When Mg7Si8O24 in C2/m, No. 12 is calculated with the study of doping limits (r²SCAN, against HSE06's band edges), the n-type pinning energy below the CBM is 3.08 eV and the E_pin(p-type) − E_VBM is 0.30 eV. We ran r²SCAN+rVV10 on a BaMgSe2O6(001) slab in P21/c, No. 14 and found that its VBM depth below vacuum is 6.08 eV. We ran r²SCAN on InGeSe in R-3m, No. 166 and found that its volume is 28.2 A^3/atom. We ran r²SCAN+rVV10 on a CsI4(100) slab in P21/c, No. 14 and found that its surface energy σ is 0.18 J m-2. We ran r²SCAN on ReInSr2O6 in P21/c, No. 14 and found that its max. atomic moment is 0.91 μB, its magnetization is 0.18 T and its energy gain of the FM state over the most stable alternative spin configuration is 8 meV per magnetic atom. We ran r²SCAN+U on Ba8LuCr7F40 in P1 and found that its mass density is 5.02 g cm⁻³ and its energy relative to the most stable decomposition products is 14 meV/atom. We ran GGA-PBEsol on a Ti5Si4(120) slab in Pnma, No. 62 and found that its work function is 4.05 eV. When SnMgAg2S4 in Pc, No. 7 is calculated with r²SCAN+rVV10, the shear elastic modulus is 14 GPa and the Young's modulus E is 38 GPa. We ran r²SCAN on Pd7Mo in I4/mmm, No. 139 and found that its shear elastic modulus is 77 GPa and its Young's modulus E is 204 GPa. We ran r²SCAN+U+rVV10 on CoCrTeO6 in P21212 and found that its calculated direct band gap is 1.57 eV. We ran r²SCAN on HgAgF4 in I4/mcm, No. 140 and found that its calculated E_g is 0.93 eV. We ran r²SCAN on Ga2RhLa5 in Pbam, No. 55 and found that its mass density is 6.57 g cm⁻³, its energy relative to the most stable decomposition products is 6 meV/atom, its cohesion energy is 4.44 eV per atom and its total DOS at the Fermi energy is 0.88 per eV per atom. We ran r²SCAN on Ga2SrAs2 in P2/m, No. 10 and found that its minimum anti-site pair energy is 1.78 eV. We ran r²SCAN+rVV10 on In4AsP3 in P-43m, No. 215 and found that its E_form is -0.35 eV per atom. When an Al5Li(20-21) slab in P6/mmm, No. 191 is calculated with r²SCAN+rVV10, the surface energy σ is 0.76 J m-2. We ran the study of a defect (r²SCAN+rVV10, against HSE06's band edges) on Pb_S in bismuth disulfide (BiS2) in C2/m, No. 12 and found that its ΔE_f of the defect at midgap under optimal growth conditions for its formation is 2.34 eV.